compound  space group  case  functional  remark  result
quartz (SiO2)  P3221  C substituting for Si, charge 0, C2 symmetry, local vibrational mode: the highest of 6, in a phonon gap  RPBE at r2SCAN's lattice  its lab check passed, but had no case like this  mode frequency (harmonic) 982 1/cm
silicon (001) (clean, 2x1 reconstruction)  -  band of the Si-Si stretch of SiH2 bonded to Cl and Si (mixed with the motion of the slab's own bonds; one mode per cell) at the reacting site after the step SiH3Cl(g) → SiH2Cl* + H* (at the two atoms of one dimer (bare Si and bare Si)), cell covering 2.4 square nanometres  GGA-PBEsol  the product may have lower forms  harmonic normal-mode frequency 446 1/cm